compound & space group & case & method & remark & result & measured \\
\hline
CdZn2STe2 & P3m1 & - & hybrid DFT (HSE06) & - & theoretical widest gap near the Fermi level 1.620 eV; theoretical gap between filled and empty levels 1.620 eV & - \\
monoclinic Si$_{5}$C$_{7}$ & Pm, #6 & - & r2SCAN+D3(BJ) & - & theoretical widest gap near the Fermi level 0.748 eV; theoretical gap between filled and empty levels 0.748 eV & - \\
rhombohedral NaLa$_{2}$TaO$_{6}$ & R3, #146 & point defect $\mathrm{V_{La}}^{0}$ (site 2 of 2), calculated in a cell of 30 atoms & hybrid DFT (HSE06) & - & theoretical widest gap near the Fermi level 4.248 eV; theoretical gap between filled and empty levels 0.124 eV; net spin moment of the cell 3 μB; largest spin moment on one atom 0.396 μB & - \\
tetragonal BaPb$_{2}$F$_{5}$I & P4/nmm, #129 & point defect $\mathrm{Sn_{Pb}}$ (4-fold site), 1/8 substitution & DSH & - & theoretical widest gap near the Fermi level 4.604 eV; theoretical gap between filled and empty levels 4.604 eV & - \\
tetragonal In$_{5}$GaP$_{4}$As$_{2}$ & P$\bar{4}$m2, #115 & point defect $\mathrm{S_{P}}$ (next to 4 In), 1/8 substitution & hybrid DFT (HSE06) & - & theoretical widest gap near the Fermi level 0.725 eV; theoretical gap between filled and empty levels 0.000 eV & - \\
Mg3MnO4 & Cmmm & neutral Mg vacancy (site 2 of 2), 32-atom cell & hybrid DFT (HSE06) & doubtful & theoretical widest gap near the Fermi level 2.139 eV & - \\
orthorhombic Cd$_{2}$SSe & Pmm2, #25 & - & hybrid DFT (HSE06) & - & theoretical widest gap near the Fermi level 1.636 eV; theoretical gap between filled and empty levels 1.636 eV & - \\
tetragonal InGa$_{5}$Al$_{2}$N$_{8}$ & P$\bar{4}$m2, #115 & point defect $\mathrm{S_{N}}$ (next to 1 Al and 3 Ga), 1/16 substitution & MGGAC & - & theoretical widest gap near the Fermi level 2.283 eV; theoretical gap between filled and empty levels 0.000 eV & - \\
keatite (SiO$_{2}$) & - & point defect $\mathrm{Cr_{Si}}$ (site 1 of 2), 1/12 substitution & DFT (LDA) & doubtful & theoretical widest gap near the Fermi level 2.252 eV & undoped SiO2 (quartz, P3121): band gap 9.0 eV (approximate) \\
Bi3SbS3Te3 & Cm & neutral Te-on-S antisite (next to 3 Bi and 3 Sb), 30-atom cell & TASK & - & theoretical widest gap near the Fermi level 1.133 eV; theoretical gap between filled and empty levels 1.133 eV & - \\
paratellurite (TeO$_{2}$) & - & point defect $\mathrm{Hf_{Te}}$, 1/8 substitution & DD-r2SCANH & - & theoretical widest gap near the Fermi level 4.512 eV; theoretical gap between filled and empty levels 4.512 eV & undoped TeO2 (P41212): optical gap 3.5 eV \\
ringwoodite (Mg$_{2}$SiO$_{4}$) & - & point defect $\mathrm{Ta_{Mg}}$, 1/8 substitution & DFT (r2SCAN) & - & theoretical widest gap near the Fermi level 3.782 eV; theoretical gap between filled and empty levels 0.683 eV & undoped Mg2SiO4 (forsterite, Pnma): band gap 7.8 eV \\
monoclinic Cd$_{2}$Zn$_{2}$Se$_{3}$Te & Pm, #6 & - & DFT (PBEsol) & - & theoretical widest gap near the Fermi level 0.350 eV; theoretical gap between filled and empty levels 0.350 eV & - \\
orthorhombic KTaO$_{3}$ & Cmmm, #65 & - & DD-RSH-CAM & - & theoretical widest gap near the Fermi level 4.899 eV; theoretical gap between filled and empty levels 4.899 eV & KTaO3 (perovskite): band gap 3.5 eV (indirect) \\
tetragonal Ga$_{8}$PAs$_{7}$ & I$\bar{4}$2m, #121 & point defect $\mathrm{Ge_{Ga}}$ (next to 3 As and 1 P), 1/16 substitution & DFT (PBEsol) & - & theoretical widest gap near the Fermi level 0.258 eV; theoretical gap between filled and empty levels 0.000 eV & - \\
tetragonal MnHgC$_{4}$N$_{4}$S$_{4}$ & I$\bar{4}$, #82 & point defect $\mathrm{As_{S}}$, 1/8 substitution & hybrid DFT (HSE06) & doubtful & theoretical widest gap near the Fermi level 1.884 eV & - \\